DFT results

1. 3C-Ag, Li_{Ag} defect, with 6.25% lithium: DFT-PBE density of states within about 0.4 eV of the Fermi energy 0.260 states/eV per atom
2. Ta3Te5S, two-dimensional (2D) nanosheet: DFT (LDA) density of states within about 0.4 eV of the Fermi energy 0.570 states/eV per atom
3. BaSr3F8 (Pm-3m): DFT-PBEsol volumetric mass density 4.554 g/cm3, average nearest-neighbor distance 2.524 Å, cell parameter a 5.861 Å, mean nearest-neighbour (NN) distance of barium for a coordination number of 8 2.606 Å, mean nearest-neighbour (NN) distance of strontium for a coordination number of 8 2.516 Å
4. MgI2, neutral Vac_{I} defect in a sheet, cell size N_atoms = 36: DFT (LDA) total magnetic moment per cell 1 μ_B, largest atomic spin magnetic moment 0.061 μ_B
5. GaAlAsSb(11-20) surface (P3m1, #156), 6.3-Å-thick slab: DFT (LDA) IP 5.27 eV
6. Na3In(100) surface (I4/mmm, #139), 4.8-Å-thick slab: DFT-PBEsol (remark: doubtful) density of states within about 0.2 eV of the Fermi energy 0.682 states/eV per atom
7. antifluorite Li2Se(110) surface, 17.0-Å-thick slab: PBE+D3(BJ) specific surface energy 0.72 J/m2
8. In3Ga3P2As4 (P2, #3), C_{P} defect, 1/4 substitution: PBE+D3 (remark: doubtful: it includes the strain energy of another functional's geometry) energy of substitution 2.95 eV
9. In2GaAs2Sb(010) surface (Imm2, #44), 19.3-Å-thick slab: DFT (LDA) IP 4.67 eV
10. α-quartz GeO2 (P3221), (0001) surface, 7.6 Å film: DFT-PBEsol IP 8.24 eV
11. Cu2WP2Cl2, Ta_{W} defect in a sheet, 1/4 substitution: DFT-PBEsol total magnetic moment per cell 1 μ_B, largest atomic spin magnetic moment 0.134 μ_B
12. hcp Al (P63/mmc), (0001) surface, 7.0 Å film: DFT-PBE specific surface energy 0.73 J/m2 [measured: Al (Fm-3m): mean surface energy 1.14 J/m² (at 23-32% of melting temperature, possibly oxidized surface, void annealing)]
13. InAlAsSb(11-20) surface (R3m, #160), 8.8-Å-thick slab: SCAN (remark: doubtful: it includes the strain energy of another functional's geometry) specific surface energy 0.60 J/m2
14. InBi(001) surface (P4/nmm, #129), 19.6-Å-thick slab: DFT (LDA) (remark: doubtful: it includes the strain energy of another functional's geometry) specific surface energy 0.36 J/m2
15. SnPtSe4, two-dimensional (2D) nanosheet: PBE0@PBE IP 6.32 eV
16. HfZr2TiO8 (I-4, #82), neutral Zr_{i} defect, cell size N_atoms = 24: HSEsol calculated largest Eg near the Fermi energy 2.895 eV, calculated occupied-unoccupied gap 0.505 eV
17. WMo2S6 (Cm), sheet, 4 layers: PBE+D3(BJ) energy of cleavage 0.58 J/m2
18. NaLiAg2In4S8 (C2, #5): DFT-PBE (remark: doubtful: it includes the strain energy of another functional's geometry) energy of mixing ΔE_mix (reference states: LiAgIn2S4 and NaAgIn2S4, both in space group I-4) 5.018 meV per atom
19. IrCo2(001) surface (C2/c, #15), 6.3-Å-thick slab: DFT-PBE specific surface energy 2.18 J/m2
20. BaSrTiSnO6 (F-43m, #216): r2SCANh calculated largest Eg near the Fermi energy 4.630 eV, calculated occupied-unoccupied gap 4.630 eV
21. ordered Si0.5Ge0.5(100) surface (Pmma, #51), H-terminated 3.9 Å slab: DFT-PBE (remark: doubtful: it includes the strain energy of another functional's geometry) excess energy per unit surface area vs. the bulk and free H2 molecules 0.181 J/m2
22. Nb6BC3 (C2, #5), neutral Vac_{Nb} defect (site 4 of 4), vs. pure elements, 30 atoms/cell: DFT (r2SCAN) formation enthalpy 3.12 eV
23. marcasite-type RuSb2, Bi_{Sb} defect, 1/16 substitution: PET-MAD-S 1.6+D3(BJ) (machine-learned potential) energy of substitution 0.56 eV
24. ordered CaCl1.5Br0.5(11-20) surface (P-6m2, #187), 9.4-Å-thick slab: revPBE+D3(BJ) IP 6.03 eV
25. Co2Cu (I4/mmm), (100) surface, 6.4 Å film: DFT (r2SCAN) calculated VBM–CBM gap 0.00 eV
26. TiSnSe4 (P3m1, #156), Sb_{Sn} defect, 1/4 substitution: SevenNet-0+D3(BJ) (machine-learned potential) energy of substitution 0.57 eV
27. Al6TeSe3S2, sheet: r2SCAN+D4 (remark: doubtful) IP 6.07 eV
28. Hf2Ti2NbN5(010) surface (Imm2, #44), 6.6-Å-thick slab: DFT-PBEsol density of states within about 0.2 eV of the Fermi energy 0.433 states/eV per atom
29. CeAgSb2(100) surface (P4/nmm, #129), 8.7-Å-thick slab: DFT-PBEsol (remark: doubtful) density of states within about 0.2 eV of the Fermi energy 1.498 states/eV per atom, spin polarization near the Fermi level 56.85 %
30. Pb6S3SeTe2 (C2/m, #12): DFT-PBE mean atomic volume 30.2 Å3/atom
31. cadmoselite (CdSe), (10-10) surface plane, 11.2-Å-thick slab: HSE06@PBE IP 6.21 eV [measured: CdSe (wurtzite, P63mc): ionisation energy 6.62 eV (photothreshold)]
32. SnGe2Te2Se (P1, #1): DFT (LDA) (remark: doubtful: the gap is so narrow that the bands may be inverted) me* 0.20 m_0